Simulation summary

- LiHf3Te6 (P-3m1): phonons alone in PBEsol, at 300 K electron mean free path at 300 K 4.1 nm
- Rh3Sn2 (P-3m1, #164): the Boltzmann equation for a metal (on r2SCAN's electron-phonon coupling, with PBEsol's spin-orbit correction) electron mean free path at 300 K 30.2 nm, intrinsic (phonon-limited) resistivity ρ at 300 K 7.58 micro-ohm cm, r2SCAN resistivity of a square wire of width 8 nm at 300 K, including any spin-orbit correction 23.6 micro-ohm cm, electron Drude lifetime τD at T = 300 K from r2SCAN, with spin–orbit correction if any 37.0 fs, resistivity anisotropy ρ_max/ρ_min (r2SCAN, with any spin-orbit correction) 1.95, lowest principal value of ρe-ph at 300 K from r2SCAN with any correction for spin-orbit interaction 6.35 micro-ohm cm
- YPd2Ga (Pnma, #62): phonons alone in r2SCAN, at 300 K electron mean free path at 300 K 3.95 nm, phonon-limited electrical resistivity at 300 K (r2SCAN, including any spin-orbit correction) 47.94 micro-ohm cm
- Ta4N5 (I4/m): the Boltzmann equation for a metal (on r2SCAN's electron-phonon coupling, with PBEsol's spin-orbit correction) electron mean free path at 300 K 3.0 nm, intrinsic (phonon-limited) resistivity ρ at 300 K 80.07 micro-ohm cm, r2SCAN resistivity of a square wire of width 8 nm at 300 K, including any spin-orbit correction 54.4 micro-ohm cm, electron Drude lifetime τD at T = 300 K from r2SCAN, with spin–orbit correction if any 2.2 fs, resistivity anisotropy ρ_max/ρ_min (r2SCAN, with any spin-orbit correction) 2.43, lowest principal value of ρe-ph at 300 K from r2SCAN with any correction for spin-orbit interaction 48.69 micro-ohm cm
- ScCdIn2 (P4/mmm, #123): phonons alone in PBEsol, at 300 K electron mean free path at 300 K 16.7 nm
- cubic BaNbO3: phonons alone in r2SCAN, at 300 K electron mean free path at 300 K 16.0 nm, intrinsic (phonon-limited) resistivity ρ at 300 K 9.94 micro-ohm cm
- rock-salt zirconium monoarsenide: phonons alone in PBEsol, at 300 K electron mean free path at 300 K 3.1 nm
- ε-Au3In: phonons alone in PBEsol, at 300 K electron mean free path at 300 K 10.8 nm
- TiVC2 (R-3m, #166): phonons alone in PBEsol, at 300 K electron mean free path at 300 K 5.1 nm
- NbCu2 (P6/mmm): phonons alone in PBEsol, at 300 K electron mean free path at 300 K 15.7 nm
- B1 zirconium carbide: phonons alone in PBEsol, at 300 K electron mean free path at 300 K 22.2 nm
- RhPt3Bi8 (P2/m, #10): phonons alone in PBEsol, at 300 K electron mean free path at 300 K 11.5 nm
- PtSi2 (Pnnm, #58): the Boltzmann equation for a metal (on r2SCAN's electron-phonon coupling, with PBEsol's spin-orbit correction) electron mean free path at 300 K 7.7 nm, intrinsic (phonon-limited) resistivity ρ at 300 K 29.40 micro-ohm cm, r2SCAN resistivity of a square wire of width 8 nm at 300 K, including any spin-orbit correction 29.1 micro-ohm cm, electron Drude lifetime τD at T = 300 K from r2SCAN, with spin–orbit correction if any 11.6 fs, resistivity anisotropy ρ_max/ρ_min (r2SCAN, with any spin-orbit correction) 2.90, lowest principal value of ρe-ph at 300 K from r2SCAN with any correction for spin-orbit interaction 18.01 micro-ohm cm
- alpha-diniobium carbide (Pnma, #62): phonons alone in PBEsol, at 300 K electron mean free path at 300 K 10.1 nm